First-principles data

| Compound | Symmetry | Method | Wavenumber of the lowest-lying optical phonon at the Brillouin zone centre (negative if imaginary) [cm-1] |
|---|---|---|---|
| K2AlF6 | P-3m1 | BEEF-vdW | 60.27 |
| InGa2B2As5 | R3m | r2SCAN meta-GGA | 38.78 |